DFT results

amorphous Al2O3 surface at a coverage of 7.2 F atoms per nm², surface Al atom (bonded to F and 2 O, and to F of the adsorbate; 1.0 Å below the adsorbate-free surface's top heavy atom) beside intact adsorbed SiF4, areal coverage of 0.90 per square nanometer by r²SCAN ΔSCF on r²SCAN+rVV10 geometries (remark: its lab check passed, but had no case like this; one small patch, and a learned potential made the glass; the surface is metastable, as it has a lower form; at best metastable, as a reacted form is lower; a bond of the surface opens) → core-level Al 2p3/2 binding-energy shift (relative to the substrate's own line) 0.29 eV, initial-state part of the Al 2p3/2 shift (relative to the substrate's own line) -0.37 eV, final-state (screening) part of the Al 2p3/2 shift (relative to the substrate's own line) 0.66 eV
gas-phase ion-pair formation e⁻ + MoMeCl3 → MoMeCl2⁺ + Cl⁻ + e⁻ by r²SCAN-D4//ωB97X-D3(BJ) (remark: not checked against measurements) → thermochemical threshold energy at 0 K 8.59 eV
cubic Ta (tantalum) (space group Im-3m), migration of the H interstitial, rate-limiting transition state for 3D diffusion, H adjacent to 5 Ta by DFT-r2SCAN → shortest H-Ta distance 1.86 Å, distance of H from the nearest ideal Ta site 1.73 Å, length of H's hop 1.17 Å
gas-phase DEA channel Sb(SH)2 + e⁻ → Sb(SH) + SH⁻ by ωB97M-V//ωB97X-D3(BJ) (remark: not checked against measurements) → thermochemical threshold energy at 0 K 0.18 eV
Si(001)(2×1)-Cl, band of the Ge-Cl stretch of Cl bonded to Ge (one mode per cell) at the reacting site before the step SiCl2(g) + Cl* → SiCl3* (at a surface Ge atom next to Ge), simulation cell of 2.4 nm² by rev-vdW-DF2 (remark: not checked against measurements) → infrared intensity (per cell, field normal to the surface) 7.5 km/mol
Cu_i in amorphous GeSe, charge state -1, E_F at midgap, averaged over the lowest-energy site of each cell by PBEsol on r²SCAN geometries (remark: not checked against measurements; a learned potential made the glass) → solution energy (against bulk Cu) 0.02 eV, solution energy (against a free Cu atom) -4.05 eV
low quartz (silica), C-H pair (C_{O}–H_{i}), charge 0, C1 symmetry, local vibrational mode: the highest of 2, mainly a stretch of C-H by DFT-r2SCAN → anharmonic fundamental wavenumber (along this mode alone) 3074 cm-1, anharmonic first-overtone wavenumber 6041 cm-1, anharmonic fundamental wavenumber (with D in place of H) 2275 cm-1, anharmonic H/D wavenumber ratio 1.351, anharmonic change of the wavenumber (from the harmonic one) -3.4 %
the aqueous cleavage of the Ge-O bond of Ge(OH)3-OGe(OH)3 (a cluster model of GeO2) by H3PO4, 3 further explicit waters, etchant at 1 mol/L, associative path by LC-ωPBE-D3(BJ)/SMD//B3LYP-D4 (remark: this method missed its lab check; the change with temperature is unreliable) → log10 of the Eyring rate per bond in s⁻¹ (80 °C, 1 mol/L of etchant) 5.1, log10 of the Eyring rate per bond in s⁻¹ (160 °C, 1 mol/L of etchant) 4.1